{"compound": "glassy InGaZnO4", "system": "O atom (bonded to 2 In and 1 Ga; 2.45 Å from the defect) at interstitial H (charge -1; as a hydroxyl; nearest metals Ga at 2.4 Å, In at 2.5 Å, In at 2.7 Å, In at 2.9 Å and In at 3.1 Å)", "method": "LAK on r2SCAN geometries", "remark": "such values missed their lab check; a learned potential made the glass; metals trap two of the electrons, and in HSE06 such forms are almost never as stable as charge +1; includes a lasting rearrangement of the glass", "¹⁷O quadrupole coupling constant (C_Q) [MHz]": 5.32}